| compound | symmetry | system | theory | remark | result |
|---|---|---|---|---|---|
| pristine TiN(100) | - | Ti atom (bonded to 4 F, and to N of the surface) of intact adsorbed TiF4, coverage 0.86 per nm² | r2SCAN on r2SCAN+rVV10 geometries | - | ground-state Bader charge of Ti 2.06 e; atoms-in-molecules (AIM) charge on Ti with the core vacancy present and its charge counted 1.71 e; Bader electrons gained by the adsorbate upon core-hole creation (overestimates the charge transfer) 1.28 |
| Pca2₁ ZrO2 with 6.25% Ho on cation sites, compensated by vacancies on 1.56% of O sites | - | stress-free, one quasi-random Zr30Ho2O63 cell, single domain, axis 1 the long one and 3 along the polarization as counted from fluorite | r2SCAN+rVV10 | - | frozen-ion piezoelectric constant e33 0.61 C/m2; internal-strain part of the piezoelectric stress constant e33 -2.13 C/m2; clamped-ion C33 416 GPa |
| crystalline silicon (Fd-3m) with 3.9×10²⁰ cm⁻³ of cadmium impurities occupying 0.781% of the lattice sites | - | periodic array of neutral dopants, at the undoped r2SCAN lattice, no spin-orbit coupling | TASK on r2SCAN geometries | not checked against measurements | calculated forbidden energy gap of the dopant-free host 1.024 eV |
| gaseous Y(tBu)Cl2 | - | name: (tert-butyl)dichloroyttrium | binary-encounter-Bethe (BEB) theory on G0W0 levels//ωB97X-D3(BJ) | not checked against measurements | total electron impact ionisation cross-section at 70 eV 23.6 Å²; total electron impact ionisation cross-section at 100 eV 22.6 Å²; total electron impact ionisation cross-section at 200 eV 17.5 Å²; total electron impact ionisation cross-section at 500 eV 10.0 Å²; total electron impact ionisation cross-section at 1000 eV 6.03 Å² |
| polar o-phase (Pca21) Hf0.5Zr0.5O2 (101) film with 8 layers of metal ions and vacuum on both sides | - | polar axis c, Hf and Zr in alternate planes, with 3 NH3 taken up on each face per 37 Å² cell | r2SCAN+rVV10 | not checked against measurements; it may have no barrier to the lower form; only metastable | avg. NH2–cation bond length (NH2 bound to 1 cation, positive polar face) 2.13 Å; ⟨q_Bader⟩ for NH2 coordinated by 1 cation on the positive polar face -0.65 e; mean Bader charge of NH3 bound to no cations (at the polarization's positive face) 0.01 e; avg. NH3–cation bond length (NH3 bound to 1 cation, positive polar face) 2.39 Å; ⟨q_Bader⟩ for NH3 coordinated by 1 cation on the positive polar face 0.04 e; average bond length of 3-fold coordinated O at the positive polar surface 2.12 Å |
| gaseous AlMe(NCO) | - | name: (isocyanato)(methyl)aluminium | binary-encounter-Bethe (BEB) theory on G0W0 levels//ωB97X-D3(BJ) | not checked against measurements | electron-impact ionization rate constant (Maxwellian EEDF, Te = 2 eV) 4.2e-16 m³/s; electron-impact ionization rate constant (Maxwellian EEDF, Te = 3 eV) 2.8e-15 m³/s; electron-impact ionization rate constant (Maxwellian EEDF, Te = 5 eV) 1.6e-14 m³/s; electron-impact ionization rate constant (Maxwellian EEDF, Te = 10 eV) 7.9e-14 m³/s |
| gold (Au) | Fm-3m, cubic | Hf solute substituting for Au at the 60° dislocation with Burgers vector 1/2⟨110⟩, Burgers vector 1/2⟨110⟩, line along ⟨110⟩, glide plane (111), one defect per 8.7 Å of line | PBEsol | the same calculation in r2SCAN missed its lab check in other metals; only the best place tried, as it's hardly bound or is repelled | segregation energy to the dislocation, sign chosen so that positive means attraction 0.02 eV |
| amorphous oxide with a metal composition of In:Ga:Zn = 1:1:2 | - | Ga atom (neighbours O at 1.81, 1.82 and 1.86 Å; nearest metal Ga at 2.85 Å; 1.98 Å from the defect) with the most spin in its sphere at an O vacancy with one H 3.4 Å away (charge 0; as H on metal; the missing O was bonded to 2 Ga and 1 Zn; the metals nearest to the vacant site are Ga at 1.3 Å, Ga at 2.0 Å, Zn at 2.6 Å, Zn at 3.1 Å and Zn at 3.4 Å) | HSE06 on r2SCAN geometries | a learned potential made the glass; this form is never the stable one in HSE06 | site-projected s spin magnetisation (PAW sphere) 0.059 electrons; atomic p spin population (PAW sphere) 0.099 electrons; d-orbital spin population in the atom's PAW sphere 0.014 electrons |
| a CuInP2S6-type monolayer of CuYP2Se6 | - | in a form with no polar shift, on its own relaxed lattice | LDA | not checked against measurements | total-energy difference E_tot − E_tot(polar) 39.79 meV per 10-atom cell |
| reactant complex of the gas-phase abstraction Rh(EtCp)(chd) + CH3 → Rh(cyclo[C(CHCH3)CHCHCHCH])(chd) + CH4 | - | doublet; chd: 1,3-cyclohexadiene | ωB97X-D3(BJ) | - | C–H distance (bond broken in the reaction) 1.10 Å; Mayer bond order of the reaction's scissile C–H bond 0.93; C-H bond distance (bond that forms during the reaction) 2.91 Å; MBO(C–H) for the bond formed during the reaction 0.00 |
| H-covered Ge(001)-2×1 | - | reaction CH3(g) + H* → CH4(g) (abstraction by a radical) at a surface Sn atom next to Ge, 2.56 nm² cell | r2SCAN+rVV10 | an electron probably moves on adsorption; the surface has already gained unpaired spins | ΔZPE_ads before reaction 0.16 eV |
| dissociation step Al(CH3)3(ad) → Al(CH3)2(ad) + CH3(ad) on Mo(321) precovered with 7.2 × 10¹⁴ CH3/cm² | - | 1.11 nm² cell | RPBE//rev-vdW-DF2 | it may split as it lands; the saddle has no imaginary mode on a rigid slab; the layer rearranges into a higher form than its reference, and a lower one may exist; the search may have missed a lower arrangement of the layer; the reactant is unbound in this method, so this means little | activation energy from the adsorbed reactant 2.00 eV |
| Si2N2O | - | recoiling Si atom, sinoite structure, axes c < b < a, bonded to 3 N and 1 O, 200-atom cell at 0 K, kicked along [-0.25 0.69 1], 46° from pointing at a bonded neighbour, on a line that passes 0.5 Å from the O atom 3.3 Å ahead | r2SCAN molecular dynamics | - | highest kinetic energy reached by any atom except the primary knock-on atom after a recoil of 35.7 eV 4.9 eV; highest kinetic energy reached by any atom except the primary knock-on atom after a recoil of 42.8 eV 8.1 eV; highest kinetic energy reached by any atom except the primary knock-on atom after a recoil of 46.9 eV 10.4 eV; highest kinetic energy reached by any atom except the primary knock-on atom after a recoil of 51.4 eV 13.0 eV |
| wurtzite AlN | P63mc | Mg on Al's site next to Y on Al's site, in its lowest form at each charge | HSE06 | a charge isn't stable at this strain; not checked against measurements | formation energy at +2% (001) biaxial strain relative to the unstrained crystal, charge state +1, Fermi level at the valence band maximum -716 meV |
| Al(CH3CH(CH2)CH3)F* ⟶ AlF* + CH3CH(CH2)CH3* over the Al termination of D023-type ZrAl3(110) | - | - | rev-vdW-DF2 | this method puts whole depositions too far uphill | reaction energy E_rxn, non-interacting separate adsorbates 0.56 eV |
| a-Si3N4 with 4.3 NH2/nm² and 4.3 NH/nm² | - | etch step (*N)3Si(NH2) + HF(g) → (*N)3SiF + NH3(g) (HF replacing NH2, with a neighbouring group of the surface as the proton's relay), at the Si that starts bonded to N at 1.72, N at 1.75, N at 1.77 and N at 1.77 Å, whose 1.72 Å bond breaks, 1.16 nm² cell | RPBE//r2SCAN+rVV10 | not checked against measurements; one patch of a glass that a learned potential made; one site of one small amorphous model; the surface is metastable, as it has a lower form | energy of adsorption before reaction (negative = favourable) -0.64 eV |
| shorted MIM capacitor with a wurtzite Al0.67Sc0.33N(0001) dielectric and Mo(110) electrodes | - | 8 cation planes thick, ordered alloy with zigzag chains of the rarer cation, bcc Mo strained to fit the film, single domain, with Ti in place of the metal of the electrode's first plane at its top interface, polarized toward the top interface | LDA on r2SCAN+rVV10 geometries | not checked against measurements; an interface reacted | normal component of the electric field within the film (negative if directed against the polarisation) -1.1 MV/cm |
| fluorinated (001) surface of monoclinic HfO2 with 7.6 bridging F per nm² | - | recoil ejection of O from the surface, kick 50° from the outward normal at a random open azimuth to the O atom, which has 2 O-Hf bonds to the surface and lies 0.21 Å below the highest atom, 1.06 nm² cell at 0 K | r2SCAN molecular dynamics | not checked against measurements; a weaker kick sends it skimming sideways, and might free it in the end | threshold recoil energy Eth 16.0 eV; recoil threshold energy normalised by the frozen-atom removal energy 1.64 |
| aqueous cleavage of the Si-O bond of Si(OH)2-O in the ring Si(OH)2O(SiH2O)3 (a cluster model of SiO2) by OH⁻ with N(CH3)4⁺ | - | 3 further explicit waters, etchant at 1 mol/L, its parts already together, associative path | PBE0-D3(BJ)/SMD//B3LYP-D4 | this method missed its lab check; the change with temperature is unreliable | log10 of the Eyring rate constant per bond (s⁻¹) at 80 °C and 1 M preassociated etchant 4.2 |
| Ru | P63/mmc | Y on Ru's site | r2SCAN | not checked against measurements | dissolution energy of Y, referenced to bulk Y 1.31 eV |
| an As vacancy near the interface of HfO2 on Ga-terminated GaAs(001) | - | 4.7 Å into the GaAs from interface 1, the upper cation-terminated (001) face of GaAs against HfO2, at a site bonded to 4 Ga, Fermi level at the VBM of GaAs, against grey As | r2SCAN | one site in one model; not checked against measurements | E_f (q = +3) 3.98 eV; E_f (q = +2) 3.71 eV; E_f (q = +1) 3.21 eV; E_f (q = 0) 3.66 eV |
| a-In-Ga-O (cation ratio In:Ga = 3:1) | - | O atom (bonded to 3 In and 1 Ga; to 2 In and 1 Ga without the defect; 3.79 Å from the defect) at an O vacancy holding one H (charge +1; as H on metal; the missing O was bonded to 3 In and 1 Ga; nearest metals In at 2.1 Å, Ga at 2.2 Å, In at 2.2 Å, In at 2.5 Å and In at 3.4 Å) | HSE06 on r2SCAN geometries | such values missed their lab check; a learned potential made the glass; the sign means little, as η is near 1 | C_Q(¹⁷O) -3.52 MHz |
| a-In-Zn-O (cation ratio In:Zn = 5:1) | - | Zn atom (bonded to 4 O; 3.99 Å from the defect) at an O vacancy with one H 3.7 Å away (charge -1; as H on metal; the missing O was bonded to 3 In; the metals nearest to the vacant site are In at 1.9 Å, In at 2.0 Å, In at 2.4 Å, In at 2.7 Å and Zn at 4.0 Å) | r2SCAN | not checked against measurements; a learned potential made the glass; the structure isn't a minimum in HSE06; it may ionize in a larger cell; metals trap two of the electrons, and in HSE06 such forms are almost never as stable as charge +1; without the cell's charged background, about 0.2 eV higher per unit of positive charge; with the core hole its sign may differ | Zn 1s XPS binding energy shift (initial-state approximation) referenced to the mean of all Zn sites in the defect-free film 0.30 eV; initial-state ΔBE(Zn 1s) vs. the same atom without the defect 0.04 eV |
| pristine NiAl(110) | - | N atom (in a molecule with no bond to the surface; bonded to 2 C and Ta; N-C 1.45 Å, N-Ta 1.97 Å) of intact adsorbed Ta(NMe2)5, coverage 1.08 per nm² | r2SCAN on r2SCAN+rVV10 geometries | - | ground-state Bader charge of N -1.30 e |
| the aqueous cleavage of the Ge-O bond of GeF3-OSi(OH)3 (a cluster model of a silicate of Ge) by F⁻ | - | 3 further explicit waters, etchant at 1 mol/L, associative path | ωB97M-V/SMD//B3LYP-D4 | this method missed its lab check; no saddle was found, so a constrained structure stands in for it | Eel(TS1, Ge-F formation) − Eel(separated reactants) -62.7 kJ/mol |
| reaction Ir(EtCp)(chd)* → Ir(EtCp)* + chd* on Ir(211) precovered with 7.7 NH per nm² | - | 1.82 nm² cell, chd: 1,3-cyclohexadiene | r2SCAN+rVV10//rev-vdW-DF2 | the same calculation in rev-vdW-DF2 missed its lab check on clean surfaces' barriers; an adsorbate's ring lies on the surface, and has nearly left its metal; the barrier may be too high, as the path starts above the reactants' lowest state | activation energy from the adsorbed reactant 1.21 eV |
| amorphous In-Ga-Zn oxide (In:Ga:Zn = 1:2:1) | - | O atom (bonded to 2 In and 2 Zn; 3.09 Å from the defect) at interstitial H (charge -1; as a hydroxyl; nearest metals Zn at 2.5 Å, Zn at 2.5 Å, Ga at 2.6 Å, Ga at 2.6 Å and Ga at 2.9 Å) | r2SCAN | not checked against measurements; a learned potential made the glass; metals trap two of the electrons, and in HSE06 such forms are almost never as stable as charge +1; includes a lasting rearrangement of the glass; without the cell's charged background, about 0.2 eV higher per unit of positive charge; with the core hole its sign may differ | O 1s XPS binding energy shift (initial-state approximation) referenced to the mean of all O sites in the defect-free film -0.28 eV; initial-state ΔBE(O 1s) vs. the same atom without the defect -0.08 eV |
| wurtzite ZnO with Ca on 41.7% of the cation sites | - | stress-free, one quasi-random Zn28Ca20O48 cell, lowest unconstrained path found for polarization reversal in 48 formula units | LDA | not checked against measurements | activation barrier for ferroelectric switching 18.7 meV per formula unit |
| wurtzite gallium nitride | - | P_N-Mn_Ga complex, charge +1, Cs but nearly C3v symmetry, atom: the defect's P, with 1 Mn and 3 Ga as neighbours | r2SCAN | - | highest local vibrational mode (LVM) frequency with only this atom allowed to move 411 cm-1; ν̃_E (intermediate-stiffness axis, all other atoms fixed) 397 cm-1; Einstein wavenumber along the softest principal axis (all other atoms fixed) 396 cm-1 |
| gas-phase ligand-exchange intermediate (reactants MoO2Br2 + TiCl4, products MoO2BrCl + TiBrCl3) | - | singlet, with both the old and the new bonds | r2SCAN-D4//ωB97X-D3(BJ) | not checked against measurements | enthalpy relative to the separated reactants at 298 K 33.9 kJ/mol |
| hydroxylated α-Al2O3(0001) with 15.3 bridging OH per nm² | - | reaction O-H* + SiMe4 → O-SiMe3* + CH4 (first ligand exchange), 1.37 nm² cell | RPBE//r2SCAN+rVV10 | r2SCAN+rVV10 missed its lab check on barriers | Ea (largest rise from a local minimum to a saddle point) 3.14 eV; ETS relative to the separated reactants 3.36 eV; reverse activation energy (largest rise from a minimum to a saddle point) 2.00 eV; overall energy barrier including desorption (largest rise from any state to a subsequent one) 3.36 eV |
| a-In-Sn-O (In:Sn = 9:1) containing an H_i defect | - | 153-atom sample no. 2 | HSE06 | a learned potential made the glass; not checked against measurements; the RPA puts such levels lower in energy | conduction band minimum minus the (+1/-1) transition level from the lowest formation energy over sites in each charge state (only the hydride included for -1) -1.38 eV |